monoclinic CsBiFeCl$_6$ (space group C2, monoclinic) by r2SCAN+U+rVV10 → site moments (Fe) 3.63 μB
orthorhombic Sc$_2$Ni$_3$Rh$_3$ (space group Pmmm, orthorhombic) by DFT-r2SCAN → site moments (Sc) -0.08 μB
Ag2Co2US6 (silver cobalt uranium sulfide) (space group C2/m, No. 12) by DFT-r2SCAN → site moments (Co) 0.47 μB, site moments (U) 1.46 μB
trigonal LiAgNpBr$_6$ (space group P$\bar{3}$1c, trigonal) by r2SCAN+rVV10 → site moments (Np) 2.98 μB